Simulation summary

SrHfO3 perovskite (1 Zn_Hf + 1 O vacancy per 8 f.u.), lowest arrangement found, stress-free, space group P1, pseudocubic axes a ≤ b ≤ c / DFT-PBEsol (remark: not checked against measurements; includes local shifts around the defects) / mean polar displacement Δ_Hf along a: 0.038 Å / average polar displacement of Hf along b: 0.013 Å / average c-axis polar displacement of hafnium atoms: 0.007 Å / ionic contribution to the polarization based on formal charges: 4.8 μC/cm2